Calculations on CdGaSbTe [R3m] (gap: HSE06, wavelength: 589, thickness: 500) with r2SCAN with independent particles and HSE06's gap yield a spread of the onset of absorption between polarisations of 0.26 eV, an absorption coefficient at 589 nm of 10.98 per μm, a limiting solar efficiency of a film 500 nm thick of 17.4 % and an electronic permittivity by independent particles of 11.26.

With r2SCAN with independent particles and HSE06's gap, we obtain for ZnBeTe2 [P-4m2, no. 115] a spread of the onset of absorption between polarisations of 0.32 eV, an electronic permittivity by independent particles of 7.27, a limiting solar efficiency of a film 500 nm thick of 3.7 % and an absorption coefficient at 589 nm of 0.00 per μm.

With r2SCAN+rVV10 with independent particles and HSE06's gap, we obtain for stannite-type CuZn2GaSe4 a spread of the onset of absorption between polarisations of 0.07 eV, an electronic permittivity by independent particles of 6.90, a limiting solar efficiency of a film 500 nm thick of 23.2 % and an absorption coefficient at 589 nm of 3.05 per μm.

With r2SCAN+rVV10 with independent particles and HSE06's gap, we obtain for baddeleyite-type tantalum oxynitride (gap: HSE06, wavelength: 450, thickness: 500) a spread of the onset of absorption between polarisations of 0.24 eV, an absorption coefficient at 450 nm of 0.00 per μm, a limiting solar efficiency of a film 500 nm thick of 1.4 %, an electronic permittivity by independent particles of 7.19 and a Abbe number of 16.8.

Calculations on Ba2YInTe5 [Cmc21, no. 36] (gap: HSE06, wavelength: 750, thickness: 500) with r2SCAN with independent particles and HSE06's gap yield a spread of the onset of absorption between polarisations of 0.01 eV, an absorption coefficient at 750 nm of 1.78 per μm, a limiting solar efficiency of a film 500 nm thick of 28.1 % and an electronic permittivity by independent particles of 7.29.

With r2SCAN+U with independent particles and r2SCAN+U's gap, we obtain for popovite (Cu5O2(AsO4)2) a spread of the onset of absorption between polarisations of 0.08 eV, an electronic permittivity by independent particles of 4.53, an absorption coefficient at 589 nm of 2.65 per μm and a limiting solar efficiency of a film 30 nm thick of 7.08 %.

Calculations on mercurous tungstate (Hg2WO4) [C2/c, no. 15] (gap: G0W0, wavelength: 589, thickness: 500) with r2SCAN with independent particles and G0W0's gap yield a spread of the onset of absorption between polarisations of 0.33 eV, an absorption coefficient at 589 nm of 0.00 per μm, a limiting solar efficiency of a film 500 nm thick of 0.8 %, an electronic permittivity by independent particles of 5.15 and a Abbe number of 15.6.

With r2SCAN+U with independent particles and HSE06's gap, we obtain for MnPtTeO6 [P-31c, no. 163] (gap: HSE06, wavelength: 589, thickness: 200) a spread of the onset of absorption between polarisations of 0.01 eV, an absorption coefficient at 589 nm of 0.00 per μm, a limiting solar efficiency of a film 200 nm thick of 1.1 %, an electronic permittivity by independent particles of 5.01 and a Abbe number of 15.6.

Calculations on magnesium antimonate (MgSb2O6) [P42/mnm, no. 136] (gap: HSE06, wavelength: 589, thickness: 500) with r2SCAN with independent particles and HSE06's gap yield a spread of the onset of absorption between polarisations of 0.86 eV, an absorption coefficient at 589 nm of 0.00 per μm, a limiting solar efficiency of a film 500 nm thick of 0.1 %, an electronic permittivity by independent particles of 3.58 and a Abbe number of 36.6.

With r2SCAN+U with independent particles and r2SCAN+U's gap, we obtain for Co3O2(BO3) ludwigite (gap: own, wavelength: 432, thickness: 500) a spread of the onset of absorption between polarisations of 0.15 eV, an absorption coefficient at 432 nm of 26.09 per μm, a limiting solar efficiency of a film 500 nm thick of 17.3 % and an electronic permittivity by independent particles of 5.38.

Calculations on Rb2AgScF6 [Fm-3m, no. 225] (gap: HSE06, wavelength: 193, thickness: 500) with r2SCAN with independent particles and HSE06's gap yield a spread of the onset of absorption between polarisations of 0.00 eV, an absorption coefficient at 193 nm of 7.72 per μm, a limiting solar efficiency of a film 500 nm thick of 0.0 %, an electronic permittivity by independent particles of 2.28 and a Abbe number of 72.3.

With r2SCAN with independent particles and HSE06's gap, we obtain for LiCuIn2Te4 [I-4, no. 82] a spread of the onset of absorption between polarisations of 0.01 eV, an electronic permittivity by independent particles of 7.93, a limiting solar efficiency of a film 500 nm thick of 25.8 % and an absorption coefficient at 589 nm of 3.98 per μm.

With r2SCAN with independent particles and G0W0's gap, we obtain for Li3YS3 [R-3, no. 148] (gap: G0W0, wavelength: 193, thickness: 500) a spread of the onset of absorption between polarisations of 0.11 eV, an absorption coefficient at 193 nm of 57.97 per μm, a limiting solar efficiency of a film 500 nm thick of 0.0 %, an electronic permittivity by independent particles of 4.10 and a Abbe number of 25.9.

With r2SCAN with independent particles and HSE06's gap, we obtain for chalcopyrite lithium indium selenide a spread of the onset of absorption between polarisations of 0.06 eV, an electronic permittivity by independent particles of 5.47, a limiting solar efficiency of a film 500 nm thick of 7.5 % and an absorption coefficient at 589 nm of 0.00 per μm.

Calculations on In2SnTe [I-42d, no. 122] with r2SCAN with independent particles and HSE06's gap yield a spread of the onset of absorption between polarisations of 0.02 eV, an electronic permittivity by independent particles of 13.67, a limiting solar efficiency of a film 500 nm thick of 15.1 % and an absorption coefficient at 589 nm of 40.42 per μm.

With r2SCAN with independent particles and r2SCANh's gap, we obtain for Sr3Ga2As4 [C2/c, no. 15] (gap: own, wavelength: 1550, thickness: 500) a spread of the onset of absorption between polarisations of 0.56 eV, an absorption coefficient at 1550 nm of 0.00 per μm, a limiting solar efficiency of a film 500 nm thick of 20.6 % and an electronic permittivity by independent particles of 8.82.

When TiO2 (rutile, P42/mnm) is measured, the electronic permittivity is 7.33 (low temperature). Calculations on brookite TiO2 [Pbca] (gap: G0W0, wavelength: 589, thickness: 500) with r2SCAN with independent particles and G0W0's gap yield a spread of the onset of absorption between polarisations of 0.31 eV, an absorption coefficient at 589 nm of 0.00 per μm, a limiting solar efficiency of a film 500 nm thick of 0.0 %, an electronic permittivity by independent particles of 5.53 and a Abbe number of 19.9.

With r2SCAN with independent particles and HSE06's gap, we obtain for LuYO2(O2) [Cm, no. 8] (gap: HSE06, wavelength: 589, thickness: 500) a spread of the onset of absorption between polarisations of 0.11 eV, an absorption coefficient at 589 nm of 0.00 per μm, a limiting solar efficiency of a film 500 nm thick of 0.0 %, an electronic permittivity by independent particles of 3.65 and a Abbe number of 52.7.

Calculations on Sr2TmNbO6 [Imm2, no. 44] (gap: G0W0, wavelength: 193, thickness: 500) with r2SCAN with independent particles and G0W0's gap yield a spread of the onset of absorption between polarisations of 0.22 eV, an absorption coefficient at 193 nm of 29.85 per μm, a limiting solar efficiency of a film 500 nm thick of 0.0 %, an electronic permittivity by independent particles of 3.81 and a Abbe number of 38.6.

Calculations on InNbO4 [P2/c] (gap: HSE06, wavelength: 589, thickness: 500) with r2SCAN with independent particles and HSE06's gap yield a spread of the onset of absorption between polarisations of 0.10 eV, an absorption coefficient at 589 nm of 0.00 per μm, a limiting solar efficiency of a film 500 nm thick of 0.0 %, an electronic permittivity by independent particles of 4.54 and a Abbe number of 29.9.

With r2SCAN with independent particles and r2SCANh's gap, we obtain for orthorhombic perovskite bismuth indate [Pna21, no. 33] (gap: own, wavelength: 589, thickness: 500) a spread of the onset of absorption between polarisations of 0.03 eV, an absorption coefficient at 589 nm of 0.00 per μm, a limiting solar efficiency of a film 500 nm thick of 0.0 %, an electronic permittivity by independent particles of 5.10 and a Abbe number of 20.6.

Calculations on ordered GaSb0.5P0.5 [P-4m2, no. 115] (gap: HSE06, wavelength: 589, thickness: 500) with r2SCAN with independent particles and HSE06's gap yield a spread of the onset of absorption between polarisations of 0.21 eV, an absorption coefficient at 589 nm of 7.94 per μm, a limiting solar efficiency of a film 500 nm thick of 25.3 % and an electronic permittivity by independent particles of 11.31.

Calculations on scandium sesquisulfide (Sc2S3) [Fddd, no. 70] with r2SCAN with independent particles and HSE06's gap yield a spread of the onset of absorption between polarisations of 0.36 eV, an electronic permittivity by independent particles of 6.83, a limiting solar efficiency of a film 500 nm thick of 6.1 % and an absorption coefficient at 589 nm of 0.00 per μm.

With r2SCAN with independent particles and HSE06's gap, we obtain for La2Zn2O5 [Pnma, no. 62] (gap: HSE06, wavelength: 589, thickness: 500) a spread of the onset of absorption between polarisations of 0.27 eV, an absorption coefficient at 589 nm of 0.00 per μm, a limiting solar efficiency of a film 500 nm thick of 0.0 %, an electronic permittivity by independent particles of 4.07 and a Abbe number of 35.8.